We ran r2SCAN+D3(BJ)-ATM on a neutral missing Y atom (site 1 of 2) in Y3Sc2In3N8 in C2/m (32-atom cell, from the pure elements) (remark: doubtful: it includes the strain energy of another functional's geometry) and found that its energy of formation is 9.53 eV.
When a neutral missing Br atom in K3OBr in P4/mbm (30-atom cell, from the pure elements) is calculated with r2SCAN meta-GGA, the energy of formation is 4.53 eV.
We ran DFT-LDA on a neutral Cd vacancy (next to 3 S and 1 Se) in Cd3Hg3S4Se2 in P3m1 (36-atom cell, from the pure elements) (remark: doubtful: it includes the strain energy of another functional's geometry) and found that its energy of formation is 4.07 eV.
We ran r2SCAN+SOC on a neutral Y interstitial in LaY2In6 in P6/mmm (27-atom cell, from the pure elements) (remark: doubtful: it includes the strain energy of another functional's geometry) and found that its energy of formation is 2.68 eV.
We ran TM on a neutral Ta antisite on the Ir site in TaIrZn2 in I-4m2 (32-atom cell, from the pure elements) (remark: doubtful: it includes the strain energy of another functional's geometry) and found that its energy of formation is 3.11 eV.
We ran r2SCAN meta-GGA on a neutral missing Pd atom (4-fold site) in Pd6Ge2S in P31m (27-atom cell, from the pure elements) and found that its energy of formation is 0.70 eV.
We ran r2SCAN+SOC on a neutral S antisite on the Cd site (site 4 of 5) in ordered CdS0.6Te0.4 in Cm (30-atom cell, from the pure elements) (remark: doubtful: it includes the strain energy of another functional's geometry) and found that its energy of formation is 2.70 eV.
When a neutral Ga antisite on the N site (next to 1 Ga) in ordered CaIn0.5Ga0.5N in P4mm (24-atom cell, from the pure elements) is calculated with HSE06 hybrid DFT (remark: doubtful: it includes the strain energy of another functional's geometry), the energy of formation is 4.24 eV.
When a neutral native Na interstitial in Cs2NaNbOF5 in I4mm (30-atom cell, from the pure elements) is calculated with HSE06 hybrid DFT (remark: doubtful: it includes the strain energy of another functional's geometry), the energy of formation is 1.61 eV.
When a neutral N interstitial in ordered Hf0.5Ti1.5C in P63/mmc (48-atom cell, from the pure elements) is calculated with PET-OMat-S (machine-learned potential), the energy of formation is -3.63 eV.
We ran optB88-vdW on a neutral missing Pt atom in PtAuBi6 in C2/m (32-atom cell, from the pure elements) (remark: doubtful: it includes the strain energy of another functional's geometry) and found that its energy of formation is 0.43 eV.
We ran r2SCAN+rVV10 on a neutral missing B atom in CuB2SnO6 in P-1 (30-atom cell, from the pure elements) (remark: doubtful: it includes the strain energy of another functional's geometry) and found that its energy of formation is 10.26 eV.
We ran HSE06+D3(BJ) on a neutral missing Sn atom (site 2 of 5) in ordered SnS1.2Se0.8 in P3m1 (45-atom cell, from the pure elements) (remark: doubtful: it includes the strain energy of another functional's geometry) and found that its energy of formation is 3.18 eV.
We ran r2SCAN meta-GGA on a neutral missing Zn atom (site 1 of 5) in HgZn5S6 in P3m1 (36-atom cell, from the pure elements) and found that its energy of formation is 4.55 eV.
We ran r2SCAN+rVV10 on a neutral In antisite on the Al site (next to 3 P and 1 Sb) in ordered In0.6Al0.4P0.8Sb0.2 in Cm (30-atom cell, from the pure elements) and found that its energy of formation is 0.21 eV.
When a neutral H interstitial in Y2CrPt3Si4 in P-4m2 (30-atom cell, from the pure elements) is calculated with SevenNet-l3i5 (machine-learned potential), the energy of formation is 0.40 eV.
When a neutral missing O atom (next to 1 Cd, 2 Mg and 3 Zn) in ordered Mg0.25Cd0.25Zn0.5O in P2/m (32-atom cell, from the pure elements) is calculated with HSE06 hybrid DFT (remark: doubtful: it includes the strain energy of another functional's geometry), the energy of formation is 4.20 eV.
We ran HSE06 hybrid DFT on a neutral Ge vacancy (next to 1 S and 5 Te) in Ge6SSeTe4 in P1 (24-atom cell, from the pure elements) (remark: doubtful: it includes the strain energy of another functional's geometry) and found that its energy of formation is 0.66 eV.
When a neutral In interstitial in Y6PdIn2 in P-62m (27-atom cell, from the pure elements) is calculated with HSE06 hybrid DFT (remark: doubtful: it includes the strain energy of another functional's geometry), the energy of formation is -0.06 eV.
When a neutral Al antisite on the Ga site (site 2 of 3) in ordered Ga0.75Al0.25P0.5As0.5 in Pm (32-atom cell, from the pure elements) is calculated with DFT (PBEsol), the energy of formation is -0.26 eV.
We ran SevenNet-0 (machine-learned potential) on a neutral missing Ca atom in Sr2CaAg2 in P4/mbm (30-atom cell, from the pure elements) and found that its energy of formation is 0.37 eV.
We ran DFT (PBEsol) on a neutral missing P atom (site 1 of 3) in ordered InP0.5Sb0.5 in Pm (24-atom cell, from the pure elements) and found that its energy of formation is 1.83 eV.
We ran DFT (PBEsol) on a neutral native Si interstitial in ordered Ge0.4Si0.6 in I-4m2 (30-atom cell, Ge-rich) and found that its energy of formation is 3.12 eV.
We ran HSE06 hybrid DFT on a neutral missing Sn atom (site 1 of 3) in ordered Sn0.1875Ge0.8125 in Cm (48-atom cell, Sn-rich) (remark: doubtful: it includes the strain energy of another functional's geometry) and found that its energy of formation is 0.19 eV.